At the linear response in r2SCAN level, CaRuSi (P4/nmm) shows an electron-phonon mass enhancement parameter λ of 0.20.

At the DD-RSH-CAM with spin-orbit coupling level, Bi6TiO8(PO4)2 (C2) shows a calculated DD-RSH-CAM minimum direct gap minus fundamental gap of 0.00 eV.

At the DFT (r2SCAN) level, ordered In0.75Al0.25Sb (P-43m) shows a largest principal value of the r2SCAN BTE lattice thermal conductivity tensor at 300 K of 12.79 W m-1 K-1.

At the DFT (r2SCAN) level, Bi12WO20 (I23) shows an intermediate-to-maximum principal plasma frequency ratio of 1, a solar absorptance αs (flat surface) of 81 %, a T_vis (daylight, 10 nm thick film) of 91 %, a Q_LSP (−ε′/ε″) at 633 nm of 0.00, a reflectivity at 633 nm of 9 % and a variation of reflectance R with polarisation at 633 nm of 0 points.

At the Boltzmann equation in r2SCAN+U level, Al3CrO6 (R3) shows a relative contribution of phonon coherences to the lattice thermal conductivity at 300 K (BTE, r2SCAN+U) of 1.22 % and a r2SCAN+U BTE mode-averaged phonon linewidth normalized by frequency at 300 K of 0.71 %.

According to strained cells' stresses (r2SCAN), Zn2SiS4 (I-42m) has a longitudinal elastic modulus (AMSET input) of 89 GPa.

At the r2SCAN+rVV10 level, Rb2Bi4Se7 (P21/m) shows a rigidity modulus of 18 GPa and an E-modulus of 46 GPa.

At the r2SCAN+rVV10 level, Tl2MgSnTe4 (I-42m) shows an E_f of -0.51 eV atom⁻¹.

At the DFT (r2SCAN) level, CrCoSi(210) surface (Pnma) shows a WF of 4.65 eV.

According to DFT (r2SCAN), the (113) surface of PdCd6 (Cmcm) has a surface energy of 0.73 J/m².

According to DFT-PBEsol, HfTaN (P3m1) has an E_f of -1.19 eV atom⁻¹.

At the hybrid DFT (HSE06) level, PrHfSbO6 (P312) (remark: 4f levels left out) shows a calculated min. direct gap of 5.33 eV and a calculated Eg^SOC of 5.17 eV.

At the DFT (r2SCAN) level, Fe4Co3 (R-3m) shows an E_f of -0.11 eV atom⁻¹.

At the r2SCAN's bands fitted to HSE06's (with spin-orbit coupling) level, ScGaO3 (Pnma) shows an input bandgap (HSE06+SOC) of 6.22 eV.

At the DFT (r2SCAN) level, InTe (Pm-3m) shows a magnetic moment of 0.00 μB/atom.

At the DD-r2SCANH with spin-orbit coupling level, Sr2ScNbO6 (P21/c) shows a calculated band gap of 5.45 eV.